[r2SCAN meta-GGA] TlPbBr3 in #221: density ρ = 5.330 g/cc, mean distance to the closest neighbouring atom = 3.181 Å, unit-cell parameter a = 5.876 Å, shortest interatomic distance involving Pb = 2.938 Å